Computed values

SrCaFe2O5 in Pna21 by r2SCAN+U => m_e* along a 7.1 m₀, electron effective mass m_e* along the c direction 13 m₀
C8H18N2S in P-1 by r2SCAN + spin-orbit coupling => valence-band spin splitting Δ_v 0.00 meV, spin-splitting coefficient α_VB 0.00 eV Å, SOC-induced conduction-band spin splitting 0.00 meV, conduction-band spin-splitting coefficient α 0.00 eV Å
CaMgCdF6 in P42nm by r2SCAN => formation energy -3.5 eV per atom
Sc5In2Te2 in Cmce by r2SCAN => logarithmic derivative of the magnetic moment with respect to volume 0.19, K 68.7 GPa
bismuth fluoride (BiF5) in C2/c by r2SCAN+rVV10 => 6s orbital population per Bi atom (occupied states) 0.9, VBM-referenced center of mass of the occupied Bi 6s partial DOS -7.78 eV, 6p orbital population per Bi atom (occupied states) 0.8, VBM-referenced center of mass of the occupied Bi 6p partial DOS -3.18 eV, 2p orbital population per F atom (occupied states) 5.5, VBM-referenced center of mass of the occupied F 2p partial DOS -1.33 eV
KHgF2 in Pm by r2SCAN => mean Bader effective charge Q_B of K 0.89 e, mean Bader effective charge Q_B of Hg 0.67 e, mean Bader effective charge Q_B of F -0.78 e
GdAgW2O8 in C2/m by r2SCAN => shortest W–O distance 1.77 Å, shortest Gd–O distance 2.32 Å, shortest Ag–O distance 2.34 Å
Sr-Pt-Ga compound SrPtGa in P213 by r2SCAN => shortest Pt–Ga distance 2.44 Å, shortest Sr–Pt distance 3.15 Å
lanthanum rhodium zinc germanide (LaRhZnGe2) in I-4m2 by r2SCAN => PDOS(E_F) of lanthanum 5d orbitals per eV per atom of La 0.62, PDOS(E_F) of lanthanum 4f orbitals per eV per atom of La 0.085, PDOS(E_F) of rhodium 4d orbitals per eV per atom of Rh 0.69, PDOS(E_F) of zinc 3d orbitals per eV per atom of Zn 0.019, PDOS(E_F) of germanium 4s orbitals per eV per atom of Ge 0.038, PDOS(E_F) of germanium 4p orbitals per eV per atom of Ge 0.31
zirconium platinum aluminum germanide (Zr3PtAl3Ge2) in P-62m by r2SCAN => total DOS at the Fermi energy calculated with SOC 0.65 per eV per atom
(O2)BiF6 in P-1 by r2SCAN+rVV10 => second-order elastic constant C44 11.5 GPa, second-order elastic constant C55 10.4 GPa, second-order elastic constant C66 10.9 GPa, second-order elastic constant C14 -3.3 GPa, second-order elastic constant C15 -1.5 GPa, second-order elastic constant C16 4.0 GPa
Mg-Ag-Ga compound Mg2Ag3Ga in P2/m by r2SCAN => DOS at the Fermi level 0.26 per eV per atom
BaFe2(P2O7)2 in P-1 by r2SCAN+U => bulk modulus B 57 GPa
La-Ag-Zn compound LaAg2Zn10 in Fmmm by r2SCAN => PDOS(E_F) of lanthanum 5d orbitals per eV per atom of La 1.14, PDOS(E_F) of lanthanum 4f orbitals per eV per atom of La 0.085, PDOS(E_F) of silver 4d orbitals per eV per atom of Ag 0.059, PDOS(E_F) of zinc 3d orbitals per eV per atom of Zn 0.007
Cu-Au-Ga compound CuAu14Ga in Amm2 by r2SCAN => average atomic basin volume of copper from Bader analysis 11.8 Å3, average atomic basin volume of gold from Bader analysis 17.8 Å3, average atomic basin volume of gallium from Bader analysis 12.7 Å3
CaTa6C3S6 in C2/m by r2SCAN => real part of the dielectric function at 633 nm 7.2, imaginary permittivity ε″ at 633 nm 3.2
strontium ruthenium oxide (Sr16Ru15O48) in P-1 by r2SCAN => second-order elastic constant C45 1.8 GPa, second-order elastic constant C46 -1.0 GPa, second-order elastic constant C56 0.7 GPa
Y-Ag-In compound Y2AgIn2 in Amm2 by r2SCAN => intensity reflection coefficient at 450 nm 44 %, intensity reflection coefficient at 550 nm 46 %, intensity reflection coefficient at 633 nm 50 %, intensity reflection coefficient at 650 nm 49 %
CsAg5Cl8 in P-1 by HSE06 => theoretical smallest valence-to-conduction band separation at the same k-point 0.50 eV
Ga4CO4 in Cmc21 by r2SCAN => m*_DOS (electrons) 0.29 m₀, N_C (300 K) 3.9e+18 per cm³, CB1–CB2 separation 2.22 eV, valence-band hole effective mass 5.5 m₀, hole DOS mass m_dh 11 m₀, valence-band effective DOS at 300 K 9.4e+20 per cm³
ordered Ge0.5Si0.5O2 in P3121 by r2SCAN => Pugh's ductility index (B/G) 1.21, longitudinal speed of sound 5.07 km/s, shear sound velocity 3.18 km/s, Debye velocity 3.50 km/s, Debye characteristic temperature 443 K, minimum lattice thermal conductivity 1.1 W/(m·K)
NaCeP2O7 in Pnma by HSE06 => theoretical smallest valence-to-conduction band separation at the same k-point 4.72 eV
Zr3NiC in Cmcm by r2SCAN => 4d orbital population per Zr atom (occupied states) 3.0, DOS-weighted average of E − E_F over occupied Zr 4d states -1.96 eV, 3d orbital population per Ni atom (occupied states) 8.8, DOS-weighted average of E − E_F over occupied Ni 3d states -2.18 eV, 2p orbital population per C atom (occupied states) 3.3, DOS-weighted average of E − E_F over occupied C 2p states -2.86 eV
AuSiAs in R3m by r2SCAN => shortest Au–Si distance 2.31 Å, shortest Si–As distance 2.37 Å
Hf-Cu-Au-Ga compound Hf2CuAuGa2 in P3m1 by r2SCAN => plasma energy ħω_p 2.60 eV, v_F,rms 4.31 ×10⁵ m/s, resistivity–mean free path product (ρλ) 35.9 ×10⁻¹⁶ Ω m², ħω_p,min 2.01 eV, highest plasma frequency ω_p in any direction 2.84 eV, electrical resistivity times electron mean free path (ρ·λ) for transport along the best axis 31.6 ×10⁻¹⁶ Ω m²
RbLiCeCl6 in P-31c by r2SCAN+rVV10 => average atomic basin volume of rubidium from Bader analysis 28.8 Å3, average atomic basin volume of lithium from Bader analysis 3.7 Å3, average atomic basin volume of cerium from Bader analysis 17.6 Å3, average atomic basin volume of chlorine from Bader analysis 35.0 Å3
zirconium rhodium zinc boride (Zr2Rh5ZnB2) in P4/mbm by r2SCAN => cell volume per atom 13 Å3/atom
calcium ruthenium oxide (Ca6RuO8) in Fm-3m by r2SCAN => second-order elastic constant C11 224 GPa, second-order elastic constant C12 58.3 GPa, second-order elastic constant C44 63.9 GPa
cesium praseodymium actinium selenide (Cs3PrAc2Se6) in C2/m by r2SCAN+rVV10 => cell volume per atom 37 Å3/atom
magnesium zirconium oxide (Mg6ZrO8) in Fm-3m by r2SCAN + spin-orbit coupling => valence-band spin splitting Δ_v 0.00 meV, spin-splitting coefficient α_VB 0.00 eV Å, SOC-induced conduction-band spin splitting 0.00 meV, conduction-band spin-splitting coefficient α 0.00 eV Å
Ni-Rh-Pt compound Ni5Rh2Pt2 in C2/m by r2SCAN => principal component of the electric field gradient at the rhodium site -1.51 ×10²¹ V/m², Rh-site field-gradient asymmetry parameter 0.44
Zr2Ni3Zn in P63/mmc by r2SCAN => real part of the dielectric function at 633 nm -5.6, imaginary permittivity ε″ at 633 nm 31